Computed values

With PBEsol, we obtain for the (001) surface of Y3Cu2Zn4 (C2/m) (7.6 Å film) a surface energy of 1.22 J/m^2.
Calculations on KMnTe2 (100) (No. 119) (8.5 Å film) with HSE06 yield an electronic density of states near the Fermi level (within about 0.2 eV) of 0.180 states/eV per atom, a spin polarization P close to the Fermi level of 98.71 % and a largest single-site spin moment (m_max) of 4.363 μ_B.
With HSE06, we obtain for Pd7Au3 (No. 12) a theoretical band gap Eg of 0.00 eV.
With r2SCAN, we obtain for the (010) surface of Ba2Se3 (P-1) (9.8 Å film) a valence band maximum below the vacuum level of 3.90 eV.
Calculations on the point defect N_S (site 3 of 5) in NbW3S5Te3 (No. 156) (1 in 15) with HSE06+D3(BJ) (remark: doubtful: the cell isn't fully relaxed) yield an electronic density of states near the Fermi level (within about 0.4 eV) of 0.316 states/eV per atom.
Calculations on Sr2Ag (001) (No. 62) (11.1 Å film) with vdW-DF3-opt1 yield a theoretical band gap Eg of 0.00 eV.
With vdW-DF-cx, we obtain for Ti3Ni4Ge2Si2 (Immm) an electronic density of states near the Fermi level (within about 0.4 eV) of 0.559 states/eV per atom.
Calculations on Ag8Cu (010) (No. 2) (9.7 Å film) with r2SCAN yield a theoretical band gap Eg of 0.00 eV.